| compound | system | functional | remark | infrared band strength per cell for out-of-plane polarisation [km/mol] |
|---|---|---|---|---|
| amorphous SiO2 with 4.1 OH/nm² | band of the bend of OH bonded to Si (mixed with the Si-O stretch of OH bonded to Si; the 3rd highest in wavenumber of 3 such; 2 modes per cell) at the reacting site after the step O-H* + SiMe3Cl → O-SiMe3* + HCl, cell covering 1.5 square nanometres | PBEsol | not checked against measurements; one small patch, and a learned potential made the glass; the product may have lower forms | 77 |
| otherwise hydrogen-terminated Si(110) surface | band of the Si-H stretch of SiH bonded to three Si (2 modes per cell) at the reacting site after the step Cl* + H* → HCl(g) (at two bonded surface atoms (Si-Cl and Ge-H)), cell covering 1.3 square nanometres | rev-vdW-DF2 | not checked against measurements; the product may have lower forms | 25 |